First-principles data

crystal; space group; system; theory; remark; result
NbCoCuIn(1 1 0); No. 216; 10.8 Å thick; r2SCAN+rVV10; -; workfunction 4.58 eV
CeRu2P2(1 0 0); No. 139; 6.0 Å thick; PBEsol; doubtful: the cell's symmetry or starting geometry may have kept it from a lower structure; surface energy γ 2.07 J/m2
MgCd5S6; No. 146; -; HSE06; -; "length of lattice vector a 7.177 Å; c-axis lattice parameter 20.18 Å"
ScPdNiGa; F-43m; (110) surface, 6.5 Å film; r²SCAN; -; surface energy γ 1.36 J/m2